First-principles data

Rb3B6O10Br in R3m by r²SCAN -> energy separation between the two highest valence bands 0.00 eV
HfTi2AlN in P4/mmm by r²SCAN -> average Bader volume of Hf 16.2 Å3, average Bader volume of Ti 12.0 Å3, average Bader volume of Al 22.8 Å3, average Bader volume of N 11.6 Å3
t-Te by GW (G₀W₀@r2SCAN) -> calculated band gap 0.51 eV [measured: band gap = 0.34 eV (300 K)]
Sr2Ir4ZnGe3 in P-4m2, No. 115 by r²SCAN -> incompressibility 137 GPa